Simulation summary

Formula & Space group & Case & Theory & Remark & ¹⁷⁷Hf Fermi contact hyperfine interaction [MHz] & ¹⁷⁷Hf dipolar HFC A_dip (A∥ = A_iso + 2A_dip) [MHz] \\
\hline
monoclinic HfO2 & P21/c & C–Mg defect pair (C_O–Mg_Hf), charge -1, spin 1/2, on the O site with 3 Hf at a mean 2.08 Å, about C1 symmetry, nucleus: Hf with 6 O at 1.98 to 2.32 Å and 1 C at 2.47 Å, 2.47 Å from the atom with the most spin & r2SCAN on HSE06 geometries & this charge is never the stable one; the isotropic part lacks core polarization & 53.6 & 4.33 \\